Calculated properties

When the (110) surface of Sc5Ir4Ga (P4/mmm) (4.5 Å film) is calculated with DFT-r2SCAN, the γ_surf is 1.61 J/m^2.

We ran DFT-PBEsol on a neutral Hg vacancy (site 4 of 4) in Hg7ZnTe8 (Amm2) (32-atom cell, from the pure elements) and found that its E_f is 1.37 eV.

We ran r2SCAN0 on Ga on the Zn site (GaZn) in CrZnLa2O6 (R-3, #148) (site fraction 1/4) and found that its calculated energy gap between occupied and unoccupied states is 2.768 eV, its net spin magnetic moment per cell is 9 μB and its max. atomic spin moment m_s is 2.559 μB.

When Sb on the Al site (SbAl) (next to 7 Al and 5 Mn) in gamma2-Al8Mn5 (R3m, #160) (site fraction 1/16) is calculated with r2SCAN+rVV10 (remark: doubtful: it includes the strain energy of another functional's geometry), the substitution energy E_sub is 0.93 eV.

When P on the S site (PS) (site 4 of 4) in SnPb2S2Se (Pm, #6) (site fraction 1/8) is calculated with DFT-r2SCAN, the length of lattice vector a is 6.027 Å, the unit cell dimension b is 5.957 Å, the lattice constant c is 9.495 Å, the mean distance between the dopant and its 6 nearest neighbours is 2.920 Å and the ΔV_atom/V_atom is -1.520 %.

We ran PET-OMAD-S (machine-learned potential) on Cd2Si2AsP3 (C2) and found that its polycrystalline transverse sound velocity is 2.926 km/s and its Debye temperature from elastic constants is 349.3 K.

When a (010)-oriented surface of Ca2SiS4 (Fddd, #70) (11.9-Å-thick slab) is calculated with r2SCAN+D3(BJ)-ATM, the γ_surf is 0.81 J/m^2.

We ran DFT-r2SCAN on a (110)-oriented surface of ZrSc4 (I4/m, #87) (15.2-Å-thick slab) and found that its γ_surf is 1.35 J/m^2.

When a neutral Cu-on-Sn antisite defect (CuSn) (5-fold site) in Sn4CuAu2 (C2/m, #12) (relative to the pure elements, supercell of 28 atoms) is calculated with r2SCAN+SOC (remark: doubtful: it includes the strain energy of another functional's geometry), the E_f is 1.14 eV.

We ran DFT-r2SCAN on CaPd2InGa (P4/nmm) and found that its calculated E_g is 0.00 eV.

When a sheet of YPSe4 (P-1) (1 layer) is calculated with DFT (LDA), the m_h* (harmonic average over directions) is 1.061 m_e.

When Al4Ga2P3Sb3 (P-4m2, #115) is calculated with PET-MAD-S 1.6 (machine-learned potential), the K_0 is 62 GPa.

We ran DFT-r2SCAN on Nb substituting for Ti in Hf3TiAl8 (R3m) (1 in 4) and found that its length of lattice vector a is 5.224 Å, its lattice constant c is 25.59 Å, its mean distance between the dopant and its 16 nearest neighbours is 3.089 Å and its ΔV_atom/V_atom is -0.052 %.

We ran r2SCAN+rVV10 on C on the N site (CN) (site 2 of 2) in Hf5N4 (R-3m, #166) (site fraction 1/16) and found that its DOS near E_F (about ±0.4 eV) is 0.391 states/eV per atom.

We ran DFT-r2SCAN on a neutral H monovacancy (VH) in kieserite-type H2NiSeO5 (relative to the pure elements, supercell of 36 atoms) and found that its E_f is 2.58 eV.

We ran DFT-HSE06 on Bi on the Se site (BiSe) (next to 1 Se) in LaSe2 (P21/c, #14) (site fraction 1/16) and found that its calculated energy gap between occupied and unoccupied states is 0.000 eV.

When W on the Sb site (WSb) (site 1 of 2) in Bi2Y6Sb3Te (P-1, #2) (site fraction 1/9) is calculated with DFT-PBEsol, the substitution energy E_sub is 6.64 eV.

When a neutral Sn monovacancy (VSn) (site 4 of 4) in ordered Sn0.4Ge0.6 (Cm, #8) (Sn-rich limit, 30-atom supercell) is calculated with PET-OMat-S (machine-learned potential), the E_f is 2.19 eV.

We ran DFT-HSE06 on Sc at a substitutional site (ScSb) in rhombohedral Sb (doped with 3.12% scandium) and found that its DOS near E_F (about ±0.4 eV) is 0.128 states/eV per atom.

We ran DFT-PBEsol on a (110)-oriented surface of ZnAuPdSc (F-43m, #216) (6.8-Å-thick slab) and found that its γ_surf is 1.28 J/m^2.

When Sn on the Ge site (SnGe) in CdY2Ge2 (P4/mbm, #127) (site fraction 1/12) is calculated with DFT-HSE06, the substitution energy E_sub is 0.54 eV.

When Sn3MgO4 (C2/m, #12) is calculated with MVS, the m_h* (harmonic average over directions) is 0.583 m_e.

When In2Al3P4As (Imm2) is calculated with PET-OMAD-S (machine-learned potential), the E_f is -0.40 eV/atom.

When a (11-20)-oriented surface of Ti4SbN2S (P-6m2, #187) (7.9-Å-thick slab) is calculated with DFT-HSE06, the work function Φ is 3.82 eV.